Within r2SCAN molecular dynamics, one impact of a neutral 25 eV Ar atom on fluorinated m-HfO2(-111) (18.3 F/nm²) (incident at 30° from the normal, on a line that passes 1.02 Å from F 1.2 Å above the top and 1.97 Å from F 1.0 Å above the top, slab at 0 K) (remark: not checked against measurements; one trajectory, not a mean) is found to have an off-normal exit angle of the reflected Ar projectile of 25 ° and a θ_scat of reflected Ar (measured from the incident direction) of 125 °.